First-principles data

## BaCu2S2 in I4/mmm
DFT-HSE06 results
calculated band gap: 1.44 eV
experiment: BaCu2S2 (phase not stated): band gap = 2.3 eV

## Hf5CoSn3 in P63/mcm
DFT-r2SCAN results
calculated band gap: 0.00 eV